First-principles data

Q: What does rVV10 give for C<sub>6</sub>H<sub>4</sub>ClNO<sub>2</sub> (P-1) (at 3 GPa)?
A: The hole conductivity effective mass (directional harmonic mean) is 2.445 m₀.

Task: estimate the GGA-PBEsol result for Sr<sub>2</sub>Bi<sub>2</sub>O<sub>7</sub> (Imma) (remark: doubtful).
Answer: hole conductivity effective mass (directional harmonic mean) 1.890 m₀

Task: estimate the r2SCAN+D3(BJ) result for Bi<sub>2</sub>S<sub>2</sub>Te (R3m).
Answer: hole conductivity effective mass (directional harmonic mean) 0.681 m₀

Q: What does r²SCAN give for Cu<sub>2</sub>ZnZrS<sub>4</sub> (Pmn2<sub>1</sub>)?
A: The hole conductivity effective mass (directional harmonic mean) is 1.079 m₀.

Task: estimate the r²SCAN result for YbIn2O4 (C2/m).
Answer: hole conductivity effective mass (directional harmonic mean) 1.675 m₀

Q: What does r²SCAN give for Nb<sub>4</sub>Ir<sub>4</sub>Ga<sub>2</sub>BiSb (I-4) (+4.5% [110]/[001] shear strain)?
A: The hole conductivity effective mass (directional harmonic mean) is 0.488 m₀, the energy relative to the unstrained structure is 9.844 meV per atom and the shear component of the stress tensor is 3.631 GPa.

Q: What does GGA-PBEsol give for arsenopyrite-type IrN<sub>2</sub> (under uniaxial strain of -0.5% in the [010] direction)?
A: The hole conductivity effective mass (directional harmonic mean) is 0.407 m₀, the energy relative to the unstrained structure is 0.658 meV per atom and the uniaxial stress σ (positive in tension) is -4.341 GPa.

Q: What does rVV10 give for C5H10CdN4O4S2 (P212121) (at 2 GPa) (remark: doubtful: two programs disagree under rVV10)?
A: The hole conductivity effective mass (directional harmonic mean) is 6.388 m₀.

Q: What does r2SCAN+D4 give for orthorhombic Zn₃Mg₂SeSTe₃ (C222₁)?
A: The hole conductivity effective mass (directional harmonic mean) is 0.375 m₀.

Q: What does GGA-PBEsol give for Ca<sub>2</sub>CdPSb (Cmc2<sub>1</sub>) ([100] axis strained by +1%, remaining dimensions unchanged)?
A: The hole conductivity effective mass (directional harmonic mean) is 0.503 m₀, the energy relative to the unstrained structure is 0.689 meV per atom and the uniaxial stress σ (positive in tension) is 1.031 GPa.

Q: What does r²SCAN give for pavonite (AgBi<sub>3</sub>S<sub>5</sub>) (-1.5% (100) biaxial strain)?
A: The hole conductivity effective mass (directional harmonic mean) is 0.661 m₀, the energy relative to the unstrained structure is 2.460 meV per atom and the average in-plane stress (tensile positive) is -1.035 GPa.

Task: estimate the r²SCAN result for Cd<sub>2</sub>ZnSSe<sub>2</sub> (Cmc2<sub>1</sub>) (under uniaxial strain of -1.2% in the [100] direction).
Answer: hole conductivity effective mass (directional harmonic mean) 0.328 m₀, energy relative to the unstrained structure 0.735 meV per atom and uniaxial stress σ (positive in tension) -0.693 GPa

Q: What does r²SCAN give for SrCaW<sub>2</sub>O<sub>8</sub> (I-4) (remark: doubtful)?
A: The hole conductivity effective mass (directional harmonic mean) is 2.327 m₀.

Task: estimate the r²SCAN result for RbKPb<sub>2</sub>As<sub>2</sub> (P3m1).
Answer: hole conductivity effective mass (directional harmonic mean) 0.412 m₀

Q: What does GFN1-xTB (tight binding) give for W2Mo2SSe7 (P3m1) (+1.5% biaxial strain in the (0001) plane, other dimensions held) (remark: doubtful: it relaxed to a cell whose proportions differ from the given one's by over 8%)?
A: The hole conductivity effective mass (directional harmonic mean) is 0.838 m₀, the energy relative to the unstrained structure is 4.757 meV per atom and the average in-plane stress (tensile positive) is 2.600 GPa.

Q: What does GGA-PBEsol give for Rb<sub>2</sub>LiAuH<sub>6</sub> (I4/mmm) ([100] axis strained by +1%, remaining dimensions unchanged) (remark: doubtful)?
A: The hole conductivity effective mass (directional harmonic mean) is 0.770 m₀.

Task: estimate the r²SCAN result for C2H8CoN2O4Te2 (P21/c) (at 8 GPa) (remark: doubtful).
Answer: hole conductivity effective mass (directional harmonic mean) 0.611 m₀

Q: What does GGA-PBEsol give for Cs<sub>2</sub>NaCoC<sub>6</sub>N<sub>6</sub> (Fm-3m) (+2.4% (001) biaxial strain) (remark: doubtful)?
A: The hole conductivity effective mass (directional harmonic mean) is 4.654 m₀.

Task: estimate the rMS-RPBEl result for Ba3SrGe2O6 (P-3m1) (+2% biaxial strain in the (10-10) plane, other dimensions held).
Answer: hole conductivity effective mass (directional harmonic mean) 1.028 m₀

Q: What does GGA-PBEsol give for MnZnGa<sub>4</sub>O<sub>8</sub> (F-43m) (remark: doubtful)?
A: The hole conductivity effective mass (directional harmonic mean) is 3.551 m₀.

Q: What does r²SCAN give for CaAl<sub>2</sub>Po<sub>4</sub> (I422)?
A: The hole conductivity effective mass (directional harmonic mean) is 0.207 m₀.

Task: estimate the GGA-PBEsol result for SrCuSeF (P4/nmm) (remark: doubtful).
Answer: hole conductivity effective mass (directional harmonic mean) 0.603 m₀

Q: What does SCAN give for In<sub>2</sub>Al<sub>5</sub>P<sub>3</sub>As<sub>4</sub> (R3m) (at 3 GPa)?
A: The hole conductivity effective mass (directional harmonic mean) is 0.281 m₀.

Q: What does mBEEF give for Cs<sub>4</sub>MgAs<sub>2</sub> (R-3m)?
A: The hole conductivity effective mass (directional harmonic mean) is 1.830 m₀.